DFT results

DFT (r2SCAN) gives the (0 1 0) Y₂PdAuAl₄ surface (Amm2) (6.5 Å thick film) a N(E) within ~0.2 eV of E_F of 0.655 states/eV per atom. DFT (PBEsol) gives Bi2O2Te (I4/mmm) a N(E) within ~0.4 eV of E_F of 0.074 states/eV per atom. hybrid DFT (HSE06) predicts that a Ge atom occupying a Pb lattice site (Ge_Pb) (site 1 of 3) in ordered PbSnSe₀.₇₅Te₁.₂₅ (Cm) (1/8 substitution) (remark: doubtful: it includes the strain energy of another functional's geometry) has a substitution energy E_sub of 0.9 eV. DSH predicts that a Si atom occupying a Be lattice site (Si_Be) in alpha-BeO (1/24 substitution) has a theoretical occupied-unoccupied gap of 5.938 eV. hybrid DFT (HSE06) predicts that the (112̄0) Ca₂AgAuAs₂ surface (P6̄m2) (8.8 Å thick film) has a theoretical band gap E_g of 1.1 eV. MVS gives Sn substituting for Ga in CsGaS3 (P21/c) (1 in 8) a total magnetization of the cell of 1.05 μB and a max. atomic spin moment m_s of 0.185 μB. DFT (r2SCAN) predicts that the (1 0 0) ZrNb₂N surface (P4/nmm) (4.9 Å thick film) has a surface energy per unit area of 2.4 J/m^2. hybrid DFT (HSE06) predicts that the (112̄0) La₂Pt₃PdSn₂ surface (P3m1) (11.5 Å thick film) has a N(E) within ~0.2 eV of E_F of 0.529 states/eV per atom.